DFT results

## Pb2HfRuO6 (I4/m, no. 87), under biaxial strain of -2.4% in the (110) plane
DFT (PBE) results
theoretical bandgap: 0.0 eV

## TiTa2W3 (P2/m)
DFT (r2SCAN) results
a: 2.793 Å
length of lattice vector b: 4.519 Å
cell length c: 7.895 Å
crystal density: 16.02 g/cc
⟨dNN⟩: 2.756 Å
lattice angle β of the conventional cell: 90.54 deg